formula, space group, system, theory, remark, result
Cu₂GeSiSr₂, "Pmm2, orthorhombic", -1% biaxial strain in the (001) plane, PET-MAD-S 1.6 (machine-learned potential), -, "energy relative to the unstrained cell 1.356 meV/atom; mean in-plane stress, positive in tension -0.948 GPa"
ZnSiO3, Imm2, started as Cm, PBEsol, -, energy relative to the Imm2 structure 0.020 meV/atom
Ga₂InO₆Sc, "Cm, monoclinic", -, PBEsol, doubtful, hole mass (harmonic mean over directions) 3.986 m_e
NaCl-type magnesium selenide, -, -, PBEsol, -, mean electron mass 0.28 electron masses